First-principles data

With PBEsol on r2SCAN geometries, we obtain for Na on W's site in amorphous W50Si20N30 (mean over sites) (remark: not checked against measurements; a learned potential made the glass; some hops differ from the host atom's; only 1 site gave a value; sites were chosen for an easy hop of the host's atom) an excess activation energy of vacancy-mediated hopping over W's own (hop barrier difference less vacancy binding) of -1.35 eV.